Computed values

According to r²SCAN, B2Na2O6Sn (space group R-3) has a density of 3.96 g/cm³, an energy above competing phases of -20 meV/atom and a cohesive energy of 5.47 eV/atom.
At the r²SCAN level, Ge2PtSr (space group Immm) shows a density of 8.44 g/cm³, an energy above competing phases of 34 meV/atom, a cohesive energy of 4.56 eV/atom and a states at Fermi level of 0.34 per eV per atom.
At the r²SCAN level, CuSi (space group Immm) shows a density of 5.52 g/cm³, an energy above competing phases of 128 meV/atom, a cohesive energy of 4.20 eV/atom and a states at Fermi level of 0.24 per eV per atom.
According to r2SCAN+rVV10, spinel Sc2Se4Zn has a density of 4.76 g/cm³, an energy above competing phases of 14 meV/atom and a cohesive energy of 4.62 eV/atom.